Simulation summary

PBE+D4 run on wurtzite InP(11-20) surface, 6.2-Å-thick slab finished: E_vac − E_VBM = 5.51 eV; vs experiment: InP (F-43m): ionisation energy = 5.75 eV
PBEsol run on wurtzite SiGe(10-10) surface, 10.3 Å film with H-terminated surfaces finished: E_vac − E_VBM = 4.30 eV
LDA run on orthorhombic AlB2N3 (Cmc2_1, no. 36) (remark: doubtful: it includes the strain energy of another functional's geometry) finished: excess enthalpy over a mechanical mixture of P63mc AlN and P63mc BN = 148.6 meV atom⁻¹
PET-OMat-S (machine-learned potential) run on Hf2ZrTiO8 (I-4) (remark: doubtful: the cell and its end members may not have kept one structure) finished: excess enthalpy over a mechanical mixture of I41/a HfZrO4 and I41/a HfTiO4 = 1.198 meV atom⁻¹
PET-OMat-S (machine-learned potential) run on cubic Li2AuGa (F-43m, no. 216) finished: heat of formation = -0.53 eV/atom
PBE run on WMoSi4, (010)-oriented film, approximately 8 Å in thickness, {001}-oriented with respect to the parent tetragonal axes (remark: doubtful) finished: average DOS within approximately ±0.2 eV of the Fermi level = 0.497 states/eV per atom
r2SCAN run on KCaCO3F (P-6m2) finished: theoretical minimum direct band gap = 4.881 eV
MEAM (force field) run on hexagonal NiFe(11-20) surface (P-6m2, no. 187), 7.4-Å-thick slab finished: specific surface energy = 2.14 J m-2
EAM (force field) run on tetragonal PtAu (P4/mmm, no. 123) finished: cell volume per atom = 17.0 Å³/atom
HSEsol run on GaAlNP (R3m), (11-20) surface, 7.1 Å film finished: E_vac − E_VBM = 5.94 eV
LDA run on trigonal Pt2STe2Se (P3m1, no. 156), substitutional P on the S site, 1 of 4 replaced finished: average DOS within approximately ±0.4 eV of the Fermi level = 0.276 states/eV per atom
r2SCAN run on stishovite (SiO2) (P4_2/mnm, no. 136), substitutional N on the O site, 1 of 16 replaced finished: total magnetization of the cell = 1 μB, largest atomic spin magnetic moment = 0.595 μB
PBE run on tetragonal NiAl (P4/mmm, no. 123), substitutional Fe on the Ni site, 25% Fe doping, -1% biaxial strain in the (001) plane finished: lattice constant a = 2.864 angstrom, c-axis length = 2.922 angstrom, average distance from the impurity site to the 8 nearest atoms = 2.497 angstrom, change in average atomic volume = -0.590 %
LDA run on tetragonal Fe2ZrSi2 (I4/mmm, no. 139) (remark: doubtful: it includes the strain energy of another functional's geometry) finished: heat of formation = -0.70 eV/atom
HSE06 run on tetragonal Ge2SiN4 (I-42d, no. 122) finished: theoretical widest gap in the density of states around EF = 4.171 eV, theoretical electronic gap between occupied and empty levels = 4.171 eV
PBE run on rhombohedral BaHfN2(11-20) surface (R3m, no. 160), 7.3-Å-thick slab finished: CBM depth below vacuum = 2.38 eV
r2SCAN0+D4 run on tetragonal K2Na3Cl5(100) surface (I4/mmm, no. 139), 4.2-Å-thick slab finished: theoretical VBM–CBM gap = 6.99 eV
PBE run on beta-Sn3N4(0001) surface (P6_3/m, no. 176), 5.2-Å-thick slab (remark: doubtful: it includes the strain energy of another functional's geometry) finished: specific surface energy = 1.52 J m-2
PBE run on trigonal TaNb2CN2 (P3m1, no. 156), substitutional F on the C site, 1 of 4 replaced finished: substitution energy = -1.33 eV
PBE+D3(BJ) run on Ga5Al3Se8 (P3m1), Ge substituting for Al (site 3 of 3), 1 in 9 (remark: doubtful) finished: theoretical widest gap in the density of states around EF = 0.400 eV
PBE+D3(BJ) run on NbSnS2Se2 (Cm) finished: average interlayer spacing = 5.714 angstrom
PBE run on orthorhombic LiAg3Pd2H4(010) surface (Amm2, no. 38), 6.9-Å-thick slab finished: distance between the top and bottom atomic planes of the slab = 5.284 angstrom, minimum distance between any two atoms = 1.694 angstrom
PET-OMat-S (machine-learned potential) run on NiTi (P21/m), (010) surface, 11.9 Å film finished: specific surface energy = 2.05 J m-2
HSE06@PBE run on α-Ge3N4 finished: theoretical widest gap in the density of states around EF = 3.756 eV, theoretical electronic gap between occupied and empty levels = 3.756 eV